PBEsol gives a S substitutional on O (S_O) in tetragonal Ba2TiMoO6 [I4/mmm] (1 in 18) a substitutional energy of 4.1 eV.
PET-OMat-S (machine-learned potential) predicts that a neutral P vacancy in rock-salt ScP [Fm-3m] (32-atom cell, P-rich) has a defect formation enthalpy ΔH_f of 2.7 eV.